Calculated properties

beta-SiC, zinc interstitial, defects of charge +2, ignoring scattering from mobile carriers / PBEsol (partly with r2SCAN force constants) + T-matrix and Boltzmann transport (remark: the same calculation in r2SCAN missed its lab check on dopants that give free carriers; the defect's scattering is probably a little low; may not be converged in the phonon mesh) / phononic thermal conductivity at 300 K with 1 × 10¹⁷ defects per cubic centimeter 480 W/(m·K) / lattice component of the thermal conductivity at 300 K with 1 × 10¹⁸ defects per cm³ 457 W/(m·K) / lattice thermal conductivity κl (300 K, 1e19 defects/cm³) 359 W/(m·K) / κ_latt(300 K) at a defect concentration of 1×10²⁰ cm⁻³ 189 W/(m·K)